crystal  space group  functional  remark  result
fcc Ni(111) on a fcc Cu(111) substrate  -  r²SCAN+rVV10  -  work of separation W_sep 4.22 J/m²; closest atomic contact across the interface 2.48 Å; Φ(Ni) − Φ(Cu) -0.0897 eV
Hf3SiC2  P63/mmc  DFT-r2SCAN  -  magnetic moment 0.00 μB per atom
face-centered cubic Pt(100)/cubic BaSnO3(100) Schottky contact  -  r²SCAN+rVV10 with HSE06 band edges  this method failed a lab check: a barrier's change between two metals on one substrate  n-type SBH 0.580 eV; p-type SBH 2.00 eV
stack of two CuSe2Cl monolayers  -  r²SCAN+rVV10  this method failed a lab check: normal stiffness  normal stiffness 55.4 GPa/nm